Calculations on the F-decorated V_O near the interface between the (100) face of orthorhombic Hf0.5Zr0.5O2 and amorphous SiO2 (z = 1.9 Å into amorphous SiO2, with z = 0 at interface 1) with r²SCAN (remark: one site in one model; shallow levels aren't counted) yield a stable charge with the Fermi level at the VBM of orthorhombic Hf0.5Zr0.5O2 of 1 e and a stable charge with the Fermi level at the CBM of orthorhombic Hf0.5Zr0.5O2 of -1 e.